Calculated properties

Crystal, Space group, Functional, G_Hill [GPa], VRH-averaged elastic modulus E [GPa], ν (Hill average), Aggregate compressional wave velocity VP [km s⁻¹], Polycrystalline transverse sound velocity [km s⁻¹], Elastic Debye temperature θD [K]
Y2Se3, "C2/m, monoclinic", PET-OMAD-S (machine-learned potential), 26.27, 64.04, 0.219, 3.829, 2.296, 250.1